PBEsol ΔSCF on r2SCAN+rVV10 geometries gives a surface Co atom (bonded to 7 Si, and to P of the adsorbate; 0.4 Å below the adsorbate-free surface's top heavy atom) beside intact adsorbed PH3 on clean Si-Co-Si trilayer-terminated CoSi2(111) (coverage 0.91 per nm²) (remark: its lab check passed, but had no case like this) a cobalt 2p3/2 core-electron binding energy shift (ΔCEBE) from the same level in the substrate of 0.05 eV.

r2SCAN ΔSCF on r2SCAN+rVV10 geometries gives a surface Co atom (bonded to 9 Co, and to C of the adsorbate; level with the adsorbate-free surface's top heavy atom; one of 3 alike) beside the adsorbed product of the step SiMe3* → SiMe2* + Me* (earlier: SiMe3(NMe2) dissociates at its bond to NMe2) on pristine Co(0001) (coverage 1.19 per nm²) (remark: its lab check passed, but had no case like this; the product may have lower forms; about the mean of a spin-split line) a cobalt 2p3/2 core-electron binding energy shift (ΔCEBE) from the same level in the substrate of -0.08 eV, an initial-state contribution to the Co 2p3/2 core-level shift relative to the substrate peak of -0.12 eV and a Co 2p3/2 final-state shift vs. the substrate line of 0.04 eV.